DFT-r2SCAN predicts that O3RuTi in R-3 has an a of 5.265 angstrom and a c of 12.98 angstrom.
MEAM (force field) predicts that AgZr5 in P4/mmm has a cell volume per atom of 22.3 Å³ per atom.
DFT-r2SCAN gives a (100) film of Sr2Pd2Bi3 (about 11 Å thick (on the ordered crystal's own axes), with P for the outermost Bi) (remark: doubtful) a DOS within ~0.2 eV of EF of 0.281 states/eV per atom.
SOGGA gives a (110)-oriented HfZnZr4 surface in P4/mmm (8.9 Å thick film) a calculated energy gap of 0.00 eV.
AM05 gives Mo incorporated on the Ta sublattice in LiNa2S4Ta in P-42m (1 out of 4) a total magnetic moment per cell of 1 μ_B and a highest spin magnetic moment among all atomic sites of 0.633 μ_B.
HSE12 predicts that a (110)-oriented Al3Ni4Zn surface in P4/mmm (10.1 Å thick film) (remark: doubtful: it includes the strain energy of another functional's geometry) has a surface energy of 1.77 J m-2.
DFT-r2SCAN gives Bi incorporated on the Te sublattice (site 2 of 4) in MoTe8W3 in Imm2 (12.5% Bi-doped) a calculated width of the largest electronic gap close to EF of 0.307 eV and a calculated electronic gap between occupied and empty levels of 0.000 eV.
HSE03 predicts that Cl2Lu2Pb in R-3m has a DOS within ~0.2 eV of EF of 0.094 states/eV per atom.
DFT (LDA) predicts that the (100) surface of Hg5Se3Te2 in Imm2 (8.9 Å film) (remark: doubtful: the cells may differ in a second way, such as a distortion that only some of them made, so their differences needn't come from the stated change) has a calculated energy gap of 0.71 eV.
DFT-HSE06 predicts that Al3N2Sc9 in P-3m1 has a DOS within ~0.4 eV of EF of 0.659 states/eV per atom.
DFT-r2SCAN gives the (100) surface of CoPt4Ni4 in I4/mmm (4.0 Å film) a work function Φ of 4.67 eV.
optPBE-vdW predicts that a neutral missing Al atom in AlGa3Zn3 in R-3 (vs. pure elements, 28 atoms/cell) (remark: doubtful: it includes the strain energy of another functional's geometry) has a formation enthalpy of -0.04 eV.
DFT-r2SCAN predicts that SbSe2SnY4 in P2/m has a cell volume per atom of 27.2 Å³ per atom.
DFT-r2SCAN gives La substituting for Y (site 1 of 2) in YPtAs in P63/mmc (1 in 12) a substitution energy of -0.23 eV.
HSE12s predicts that a (11-20)-oriented chromium aluminium carbide surface in R-3m (7.0 Å thick film) has a net magnetic moment μ of 1.46 μ_B/atom.
DFT-r2SCAN gives Hf2Ru in P4/mmm a DOS within ~0.2 eV of EF of 0.655 states/eV per atom.
DFT-r2SCAN predicts that BiFrZn in P-6m2 has a DOS within ~0.2 eV of EF of 0.067 states/eV per atom.
RPA@PBEsol predicts that tetragonal iron hemiboride in I4/mcm (remark: doubtful: it includes the strain energy of another functional's geometry) has a formation enthalpy of -0.26 eV atom⁻¹. Experimentally, it has a formation enthalpy of -71.2 kJ/mol (tetragonal).
Stillinger-Weber (force field) gives Cd6HgS6Te2Zn in P1 a modulus of rigidity (Hill average) of 32.03 GPa, a VRH Young's modulus of 81.55 GPa, a maximum zone-centre phonon frequency ω_max of the modelled cell of 397.4 cm^-1, a Cd3ZnS3Te–Cd3HgS3Te mixing energy (Cm endmembers as reference) of -0.385 meV/atom, a ν (Hill average) of 0.273 and a polycrystalline longitudinal sound velocity of 4.325 km s⁻¹.
DFT-r2SCAN gives Al2Co10NbPt2W in Imm2 a formation enthalpy of -0.12 eV atom⁻¹.
DFT (LDA) predicts that a (10-10)-oriented AuCu2Y4Zn surface in R-3m (7.1 Å thick film) has a calculated energy gap of 0.00 eV.
vdW-DF gives C16Ca5Mg3 in Fmmm an electron band mass of 0.50 m₀.
PBE0-1/3 predicts that neutral Tl on the K site in KSe4TaTl2 in I-42m (32-atom supercell) has a calculated width of the largest electronic gap close to EF of 4.046 eV and a calculated electronic gap between occupied and empty levels of 4.046 eV.
DFT-HSE06 predicts that a neutral missing Sb atom (site 3 of 3) in a sheet of BiSbSeTe2 (vs. pure elements, 30 atoms/cell) (remark: doubtful: it includes the strain energy of another functional's geometry) has a formation enthalpy of 1.75 eV.